Computed values

Within PBE, NaTiNCl (R3m) is found to have a magnetization M of 0.25 Bohr magnetons per atom.
SnSiGeAs4 (P2) (-1% biaxial strain in the (001) plane) was studied in SevenNet-l3i5+D3(BJ) (machine-learned potential), where its atomic volume equals 24.0 Å³/atom.
hexagonal MoS2Se2Ta (P-6m2) (-1.5% isotropic strain within the (0001) plane) was studied in PBE+D3(BJ), where its strain perpendicular to the (0001) plane equals 0.431 %.
HfTiNb2N4 (P2/m) was studied in MACE-MPA-0 (machine-learned potential), where its compression modulus equals 292 GPa.
rhombohedral ordered Sc0.5Al0.5N (R-3m) (-1% isotropic strain within the (10-10) plane) was studied in rev-vdW-DF2, where its atomic volume equals 9.8 Å³/atom.
Within HSE06, a two-dimensional structure of ordered BiAsSe0.5S1.5Te (remark: doubtful) is found to have an electron affinity (EA) of 4.88 eV.
monoclinic ordered CoGe0.125Si0.875 (Pm) was studied in PBE (remark: doubtful), where its density of states within about 0.4 eV of the Fermi energy equals 0.506 states/eV per atom.
Within WC, trigonal As2Ga2InP (P3m1) is found to have a calculated VBM–CBM gap of 0.27 eV.
Within PBEsol, rhombohedral BaClPTi (R3m) (same cell size and shape as BaHfPCl) (remark: doubtful) is found to have a density of states within about 0.2 eV of the Fermi energy of 0.576 states/eV per atom.
Within PBE, a two-dimensional structure of boron antimonide (BSb) is found to have an electron affinity (EA) of 4.19 eV.
Within CHGNet 0.3.0 (machine-learned potential), TiSO5 (Pnma) (-2% uniaxial strain along [010]) is found to have a ΔE vs. the undeformed cell of 1.827 meV per atom and a uniaxial tensile stress (negative in compression) of -2.184 GPa.
Within HSE06@PBE, ZrO2 (P42/nmc) (-1.2% biaxial strain in the (001) plane) is found to have a calculated lowest direct band-gap energy E_dir of 6.281 eV. Experimentally, ZrO2 (tetragonal, P42/nmc) has a smallest direct gap of 5.87 eV (film, nanostructure, 5 nm layers in Al2O3 nanolaminate, Al2O3 absorption subtracted, optical transmission and reflection).
Within LDA, trigonal Al3AsP2 (P3m1) is found to have an effective mass of electrons of 0.32 m0.
tetragonal ordered Sn0.125Si0.875 (P-4m2) was studied in GFN1-xTB (tight binding), where its compression modulus equals 81 GPa.
Within PBE+D3(BJ), ReSSe (P63mc) (remark: without LO-TO splitting) is found to have a highest optical phonon frequency at Γ of 362 cm-1.
orthorhombic lead zirconium oxide (PbZrO3) (Amm2) (-2.4% strain along [100], no Poisson relaxation) was studied in PBE, where its ⟨dNN⟩ equals 2.091 Å, its minimum first-shell coordination distance d_min of Pb equals 2.363 Å and its longest Pb bond length in the first coordination shell equals 2.639 Å.
Within PET-OMat-S (machine-learned potential), Ta3VO10 (Amm2) (+4.5% shear strain between [001] and [100]) is found to have a ΔE vs. the undeformed cell of 0.135 meV per atom and a shearing stress of 0.113 GPa.
trigonal intermetallic Ag2CuSn (P3m1) (under 5 GPa) was studied in r2SCAN, where its mean Fermi velocity ⟨vF⟩ equals 9.823 10⁵ m/s.
trigonal Ge2SbScTe5 (P3m1) (-1.5% isotropic strain within the (0001) plane) was studied in rev-vdW-DF2, where its atomic volume equals 28.6 Å³/atom.
monoclinic ordered CdAl1.5Ga0.5S4 (C2) (+1.5% isotropic strain within the (010) plane) was studied in PBEsol, where its effective mass of electrons equals 0.25 m0.
cubic intermetallic InCd3 (Pm-3m) (same cell size and shape as NbCd3) was studied in PBEsol, where its elastic tensor component C44 equals 9.73 GPa, its Poisson's ratio (Hill) equals 0.429, its isotropic aggregate VP equals 3.826 km/s, its polycrystalline shear wave velocity equals 1.348 km/s and its elastic-constant Debye temperature TD equals 171.3 K.
Within LDA, Mg2ScGa3O8 (Cm) (-0.75% biaxial strain in the (001) plane) (remark: doubtful) is found to have a directionally averaged hole effective mass (harmonic mean) of 1.107 m0.
Within GFN1-xTB (tight binding), In2GaAl2P5 (R3m) (+2.4% uniaxial strain along [1-100]) is found to have an atomic volume of 23.6 Å³/atom.
Within MACE-MPA-0+D3(BJ) (machine-learned potential), trigonal GaAl2N3 (gallium aluminum nitride) (P3m1) (P3m1 site ordering, fraction of unlike pairs = 33%) is found to have a formation enthalpy of -1.24 eV atom⁻¹.